DFT results

DFT (PBEsol) run on strontium hafnate (SrHfO3) (space group Cmcm), cerium dopant on a strontium site (Ce(Sr)) (4-fold site), 1 in 8 finished: a-axis lattice constant = 8.083 angstrom, lattice parameter b = 8.153 angstrom, cell parameter along the c axis = 8.193 angstrom, ⟨d_NN⟩ (dopant site, 4-fold coordination) = 2.454 angstrom, relative change in mean atomic volume = -0.098 %
DFT (PBEsol) run on magnesium telluride (MgTe) (space group Imm2), bismuth dopant on a tellurium site (Bi(Te)), under +0.5% of biaxial strain in the (110) plane, 1 in 16 finished: a-axis lattice constant = 4.546 angstrom, lattice parameter b = 4.577 angstrom, cell parameter along the c axis = 6.473 angstrom, ⟨d_NN⟩ (dopant site, 4-fold coordination) = 2.851 angstrom, relative change in mean atomic volume = 0.294 %
r2SCAN meta-GGA run on Au3V (space group I4/mmm) finished: a-axis lattice constant = 4.124 angstrom, cell parameter along the c axis = 7.941 angstrom
r2SCAN meta-GGA run on AgK2Cs3Sb2 (space group R-3m), cadmium dopant on a silver site (Cd(Ag)), 1 in 4 finished: a-axis lattice constant = 6.307 angstrom, cell parameter along the c axis = 29.59 angstrom, ⟨d_NN⟩ (dopant site, 2-fold coordination) = 2.728 angstrom, relative change in mean atomic volume = 1.515 %
r2SCAN meta-GGA run on Ti2HfBa3O9 (space group Amm2) finished: a-axis lattice constant = 12.05 angstrom, lattice parameter b = 5.801 angstrom, cell parameter along the c axis = 5.831 angstrom
HSE06 hybrid DFT run on alpha-lanthanum metaborate, arsenic dopant on an oxygen site (As(O)) (site 1 of 3), 1 in 36 finished: a-axis lattice constant = 10.33 angstrom, lattice parameter b = 8.190 angstrom, cell parameter along the c axis = 6.845 angstrom, ⟨d_NN⟩ (dopant site, 2-fold coordination) = 2.030 angstrom, relative change in mean atomic volume = 5.138 %
r2SCAN meta-GGA run on Ir2Rh3Ni2 (space group P-1) finished: a-axis lattice constant = 3.713 angstrom, lattice parameter b = 4.579 angstrom, cell parameter along the c axis = 5.926 angstrom, calculated density = 14.76 g cm⁻³, nearest-neighbor distance averaged over all atoms = 2.619 angstrom, mean Ni–neighbor distance (12 nearest neighbors) = 2.641 angstrom
r2SCAN meta-GGA run on NiFeCaSi2 (space group I-4m2) finished: a-axis lattice constant = 3.884 angstrom, cell parameter along the c axis = 9.926 angstrom
r2SCAN meta-GGA run on SnGe2Si2 (space group P-1), Al substituting for Sn, 1 in 6 finished: a-axis lattice constant = 4.039 angstrom, lattice parameter b = 5.734 angstrom, cell parameter along the c axis = 10.71 angstrom, ⟨d_NN⟩ (dopant site, 4-fold coordination) = 2.495 angstrom, relative change in mean atomic volume = -1.217 %
r2SCAN meta-GGA run on 1T-platinum ditelluride, cobalt dopant on a platinum site (Co(Pt)), 1 in 9 finished: a-axis lattice constant = 4.020 angstrom, cell parameter along the c axis = 5.573 angstrom, ⟨d_NN⟩ (dopant site, 6-fold coordination) = 2.578 angstrom, relative change in mean atomic volume = -0.580 %
DFT (PBEsol) run on CsNpCuS3 (space group Cmcm), Co substituting for Cu, 1 in 6 (remark: doubtful) finished: a-axis lattice constant = 3.902 angstrom, lattice parameter b = 15.12 angstrom, cell parameter along the c axis = 10.06 angstrom, ⟨d_NN⟩ (dopant site, 4-fold coordination) = 2.230 angstrom, relative change in mean atomic volume = -0.543 %
r2SCAN meta-GGA run on Al2CuIrRu2 (space group P4/mmm), gold dopant on a ruthenium site (Au(Ru)), 1 in 8 finished: a-axis lattice constant = 2.976 angstrom, cell parameter along the c axis = 8.993 angstrom, ⟨d_NN⟩ (dopant site, 8-fold coordination) = 2.628 angstrom, relative change in mean atomic volume = 1.096 %
r2SCAN meta-GGA run on Cu3FeO6 (space group Cmmm), fluorine dopant on an oxygen site (F(O)) (4-fold site), 1 in 18 (remark: not the ground state) finished: a-axis lattice constant = 7.184 angstrom, lattice parameter b = 9.606 angstrom, cell parameter along the c axis = 2.917 angstrom, ⟨d_NN⟩ (dopant site, 2-fold coordination) = 1.994 angstrom, relative change in mean atomic volume = 0.838 %
r2SCAN meta-GGA run on ordered TiP0.5Sb0.5 (space group P63/mmc), cadmium dopant on an antimony site (Cd(Sb)), 12.5% Cd finished: a-axis lattice constant = 3.614 angstrom, cell parameter along the c axis = 12.75 angstrom, ⟨d_NN⟩ (dopant site, 6-fold coordination) = 2.916 angstrom, relative change in mean atomic volume = 0.065 %
DFT (PBEsol) run on CsCl-type cobalt monosilicide finished: a-axis lattice constant = 2.760 angstrom
r2SCAN meta-GGA run on Ti2MgO4 (space group I41/amd), manganese dopant on a titanium site (Mn(Ti)), 1 in 8 finished: a-axis lattice constant = 6.022 angstrom, cell parameter along the c axis = 8.498 angstrom, ⟨d_NN⟩ (dopant site, 6-fold coordination) = 2.152 angstrom, relative change in mean atomic volume = 0.938 %
r2SCAN meta-GGA run on Sc4CNS2 (space group P2/m) finished: a-axis lattice constant = 5.904 angstrom, lattice parameter b = 3.412 angstrom, cell parameter along the c axis = 6.174 angstrom, calculated density = 3.803 g cm⁻³, nearest-neighbor distance averaged over all atoms = 2.381 angstrom, mean Sc–neighbor distance (6 nearest neighbors) = 2.461 angstrom
r2SCAN meta-GGA run on Ga4CuY5 (space group P4/mmm) finished: a-axis lattice constant = 3.517 angstrom, cell parameter along the c axis = 18.05 angstrom, calculated density = 5.853 g cm⁻³, nearest-neighbor distance averaged over all atoms = 3.064 angstrom, shortest interatomic distance = 3.020 angstrom
r2SCAN meta-GGA run on Zr3IrRh2Zn3 (space group P-62m) finished: a-axis lattice constant = 7.232 angstrom, cell parameter along the c axis = 3.325 angstrom, calculated density = 9.569 g cm⁻³, nearest-neighbor distance averaged over all atoms = 2.665 angstrom, shortest interatomic distance = 2.586 angstrom
r2SCAN meta-GGA run on Cd2HgSe2Te (space group Cm), P substituting for Se (next to 2 Cd and 2 Hg), 1 in 12 finished: a-axis lattice constant = 14.70 angstrom, lattice parameter b = 4.424 angstrom, cell parameter along the c axis = 6.279 angstrom, ⟨d_NN⟩ (dopant site, 4-fold coordination) = 2.481 angstrom, relative change in mean atomic volume = -0.938 %
DFT (PBEsol) run on SrB2S4 (space group R-3), phosphorus dopant on a sulfur site (P(S)) (2-fold site), 1 in 24 finished: a-axis lattice constant = 8.632 angstrom, cell parameter along the c axis = 21.16 angstrom, ⟨d_NN⟩ (dopant site, 2-fold coordination) = 1.895 angstrom, relative change in mean atomic volume = -1.674 %
HSE06+D3 run on tetradymite-type Sb2SeTe2 (space group R-3m) finished: a-axis lattice constant = 4.173 angstrom, cell parameter along the c axis = 30.30 angstrom; vs experiment: a = 4.188, c = 29.937 Å (tetradymite type)
HSE06 hybrid DFT run on cotunnite HfO2 (space group Pnma), Te substituting for Hf, 1 in 8 finished: a-axis lattice constant = 5.615 angstrom, lattice parameter b = 3.357 angstrom, cell parameter along the c axis = 6.511 angstrom, ⟨d_NN⟩ (dopant site, 9-fold coordination) = 2.351 angstrom, relative change in mean atomic volume = 3.308 %
r2SCAN meta-GGA run on ordered Mg0.5Zn0.5Se (space group Cm), cadmium dopant on a zinc site (Cd(Zn)) (site 1 of 4), 1 in 8 finished: a-axis lattice constant = 27.92 angstrom, lattice parameter b = 4.125 angstrom, cell parameter along the c axis = 7.147 angstrom, ⟨d_NN⟩ (dopant site, 4-fold coordination) = 2.626 angstrom, relative change in mean atomic volume = 1.502 %